compound  symmetry  system  experimental value  functional  remark  result
slab model of the monoclinic Hf0.5Zr0.5O2 (110) surface (P21/c, free-standing, 8 cation layers)  -  Hf/Zr alternating plane by plane, coverage of 3 added O (as peroxide) per 38 Å² on each face  -  one-shot HSE06 on r2SCAN+rVV10 orbitals and geometries  not checked against measurements  surface energy γ (mean of both faces, relative to the crystal and free O2 at 0 K) 2.32 J/m^2; E_rel w.r.t. monoclinic P21/c bulk and O2(g) at 0 K 692.5 meV per cation; parent-crystal ΔE vs. bulk monoclinic (P21/c) 0.1 meV per cation; ΔE_rxn for bare film + O2 → surface peroxide, per O added (negative if exothermic) 0.699 eV; ionisation energy change ΔIE from the bare film (bulk band-edge reference, two-face average) 2.05 eV
a free-standing (001) film of 6 cation layers cut from tetragonal (P42/nmc) HfO2  -  indexed on a 3.6 × 3.6 × 5.2 Å cell, at +3% biaxial strain, bare  -  PBEsol on r2SCAN+rVV10 geometries  not checked against measurements; it may have no barrier to the lower form; only metastable  surface energy γ (mean of both faces, relative to the equally strained crystal) 1.17 J/m^2; E − E_bulk(monoclinic P21/c, unstrained) 569.2 meV per cation; absolute electrostatic potential energy difference between the vacuum regions on either side of the slab 0.00 eV
Co (cobalt)  P63/mmc  (20-23)-oriented surface, miscut from (10-11), no reconstruction, short first interlayer spacing on the terrace, lowest-energy step-edge termination (PBEsol), minimum coordination number 7 at Co  Co (Fm-3m): mean surface energy = 1.95 J/m² (solid at melting point)  LDA on rescaled PBEsol geometries  not checked against measurements  surface energy γ 3.24 J/m^2
a free-standing (010) film of 6 cation layers cut from non-polar orthorhombic (Pbcn) ZrO2  -  indexed on a 5.0 × 5.6 × 5.2 Å cell, with 2 H2O taken up on each face per 26 Å² cell  -  r2SCAN+rVV10  this method missed its lab check; the Pbcn crystal isn't quite a minimum; it may have no barrier to the lower form; only metastable  surface energy γ (mean of both faces, relative to the crystal and free H2O at 0 K) -0.03 J/m^2